Simulation summary

Within r2SCAN+U+rVV10, monoclinic TlCdMnCl$_5$ in C2/c is found to have a formation energy from the elements of -1.4 eV per atom.

Lu2Te3 in Fddd was studied in r2SCAN+rVV10, where its dE_g/dP equals -133 meV/GPa, its computed derivative of the band gap with respect to ln V equals 5.11 eV, its computed derivative of the smallest direct gap with respect to ln V equals 5.11 eV and its incompressibility K equals 38.4 GPa.

Within r2SCAN, tetragonal VNi$_5$Ga$_4$ in P4/mmm is found to have an average spin moment per V atom including induced moments of 2.13 μ_B.

orthorhombic Tl$_2$Ca$_2$O$_5$ in Cmc2$_1$ was studied in r2SCAN + spin-orbit coupling, where its r2SCAN band gap with spin-orbit coupling equals 1.31 eV.

orthorhombic Ti$_2$Pd$_8$As in Immm was studied in r2SCAN, where its principal component of the electric field gradient at the titanium site equals -2.74 ×10²¹ V/m², its titanium electric field gradient (EFG) asymmetry parameter equals 0.32, its modulus of the titanium nuclear quadrupole coupling e²Qq/h equals 16.3 MHz, its position of the highest-frequency peak in the titanium NQR spectrum equals 3.46 MHz, its principal component of the electric field gradient at the arsenic site equals 9.32 ×10²¹ V/m² and its arsenic electric field gradient (EFG) asymmetry parameter equals 0.72.

Within r2SCAN+rVV10, C14H13BrN2O2S in P-1 is found to have an electron effective mass m$_n$* (density of states) of 6.0 m₀, an effective density of states in the conduction band at room temperature of 3.7e+20 per cm³, an energy separation between the two lowest conduction bands of 0.04 eV, a valence-band hole effective mass of 10 m₀, a valence band DOS mass of 9.3 m₀ and a 300 K effective density of valence-band states N$_V$ of 7.1e+20 per cm³.

Within r2SCAN+rVV10, triclinic C$_5$H$_{10}$N$_7$NaO$_2$ in P-1 is found to have a formation energy from the elements of -0.3 eV per atom.

orthorhombic La$_2$Al$_3$Ge$_4$ in Cmce was studied in r2SCAN, where its formation energy from the elements equals -0.5 eV per atom.

CaZr2Pd9 in P4/mmm was studied in r2SCAN, where its principal component of the electric field gradient at the calcium site equals 0.38 ×10²¹ V/m², its calcium electric field gradient (EFG) asymmetry parameter equals 0.00, its modulus of the calcium nuclear quadrupole coupling e²Qq/h equals 0.378 MHz and its position of the highest-frequency peak in the calcium NQR spectrum equals 0.081 MHz.

Within r2SCAN+rVV10, triclinic C$_6$H$_{22}$CuN$_4$O$_8$ in P-1 is found to have a width of the fully spin-polarized energy window below the VBM of 0.49 eV and an opposite-spin conduction band edge above the CBM of 2.37 eV.

Within r2SCAN, tetragonal Li$_2$RhPtCd$_2$In$_2$ in P-4m2 is found to have an average Li Bader charge of 0.86 e, an average Rh Bader charge of -1.01 e, an average Pt Bader charge of -1.32 e, an average Cd Bader charge of 0.08 e and an average In Bader charge of 0.23 e.

orthorhombic SrMgGe$_3$ in Cmcm was studied in r2SCAN (remark: metallic, and in good metals electrons carry most of the heat), where its bulk modulus divided by modulus of rigidity equals 2.09, its compressional wave velocity equals 4.19 km/s, its transverse sound velocity equals 2.27 km/s, its average sound speed v$_{avg}$ equals 2.53 km/s, its Debye temp. equals 263 K and its κ$_{min}$ equals 0.59 W/(m·K).